Simulation summary

With DFT-PBE, we obtain for HfSn₃O₈ in Pmmm, #47 a theoretical density of 7.248 g/cm^3, a ⟨d_NN⟩ of 2.092 angstrom, a lattice parameter a of 3.232 angstrom, a b lattice parameter of 6.840 angstrom, a unit-cell parameter c of 6.867 angstrom and an average nearest-neighbor distance at the 6-coordinate Sn site of 2.095 angstrom. When unstrained RbCl (halite type, Fm-3m) is measured, the density is 2.8 g/cm³. Calculations on B2 rubidium chloride (-1.2% (110) biaxial strain) with DFT-PBEsol yield a theoretical density of 3.470 g/cm^3, a ⟨d_NN⟩ of 3.326 angstrom, a distance from rubidium to the closest atom in its first coordination shell of 3.326 angstrom, a maximum first-shell bond length around rubidium of 3.373 angstrom and a strain component in the direction normal to (110) of 0.890 %. Calculations on Sn₂SbS₂Br₃ in Cmc2₁, #36 with rev-vdW-DF2 yield a theoretical density of 4.688 g/cm^3, a ⟨d_NN⟩ of 2.705 angstrom, a lattice parameter a of 4.122 angstrom, a b lattice parameter of 13.99 angstrom, a unit-cell parameter c of 16.29 angstrom and an average nearest-neighbor distance at the 2-coordinate Br site of 2.915 angstrom. With DFT-PBE, we obtain for ordered Zr₀.₂₅Ti₀.₇₅Si₀.₅Ge₀.₅ in Pmmm, #47 a theoretical density of 5.546 g/cm^3, a ⟨d_NN⟩ of 2.654 angstrom, a lattice parameter a of 3.749 angstrom, a b lattice parameter of 4.561 angstrom, a unit-cell parameter c of 7.638 angstrom and an average nearest-neighbor distance at the 12-coordinate Zr site of 2.896 angstrom. With DFT-PBEsol, we obtain for Sc₂BiAlO₆ in R3, #146 a theoretical density of 6.093 g/cm^3, a ⟨d_NN⟩ of 2.004 angstrom, a lattice parameter a of 5.345 angstrom, a unit-cell parameter c of 13.94 angstrom and an average nearest-neighbor distance at the 6-coordinate Al site of 1.939 angstrom. Calculations on CoCuNi in P3m1 with DFT-PBEsol yield a theoretical density of 9.390 g/cm^3, a ⟨d_NN⟩ of 2.434 angstrom, a lattice parameter a of 2.462 angstrom, a unit-cell parameter c of 6.102 angstrom and an average nearest-neighbor distance at the 12-coordinate Cu site of 2.488 angstrom. With DFT-PBEsol, we obtain for ordered Ga₀.₂₅In₀.₇₅N in P3m1, #156 a theoretical density of 6.747 g/cm^3, a ⟨d_NN⟩ of 2.072 angstrom, a lattice parameter a of 3.448 angstrom, a unit-cell parameter c of 11.24 angstrom and an average nearest-neighbor distance at the 4-coordinate In site of 2.138 angstrom. Calculations on magnesium metastannate in R32, #155 with DFT-PBEsol yield a theoretical density of 5.607 g/cm^3, a ⟨d_NN⟩ of 2.046 angstrom, a lattice parameter a of 5.256 angstrom, a unit-cell parameter c of 14.19 angstrom and an average nearest-neighbor distance at the 6-coordinate Mg site of 2.119 angstrom. With DFT-PBEsol, we obtain for MoRh in R3̄m, #166 a theoretical density of 11.50 g/cm^3, a ⟨d_NN⟩ of 2.721 angstrom, a lattice parameter a of 2.721 angstrom, a unit-cell parameter c of 13.43 angstrom and an average nearest-neighbor distance at the 12-coordinate Rh site of 2.728 angstrom. With DFT-PBEsol, we obtain for Ga₅ScN₆ in R3, #146 a theoretical density of 5.594 g/cm^3, a ⟨d_NN⟩ of 1.957 angstrom, a lattice parameter a of 5.615 angstrom, a unit-cell parameter c of 15.57 angstrom and an average nearest-neighbor distance at the 4-coordinate Sc site of 2.066 angstrom. Calculations on SnBiSbTe₄ in R3m, #160 with rev-vdW-DF2 yield a theoretical density of 6.806 g/cm^3, a ⟨d_NN⟩ of 3.073 angstrom, a lattice parameter a of 4.402 angstrom, a unit-cell parameter c of 41.86 angstrom and an average distance from the Te site to the atoms in its nearest-neighbour shell of 3.121 angstrom. Calculations on CoMnB2 in Amm2 with DFT-PBE yield a theoretical density of 6.976 g/cm^3, a ⟨d_NN⟩ of 1.972 angstrom, a lattice parameter a of 2.984 angstrom, a b lattice parameter of 2.930 angstrom, a unit-cell parameter c of 7.380 angstrom and an average nearest-neighbor distance at the 7-coordinate Mn site of 2.149 angstrom.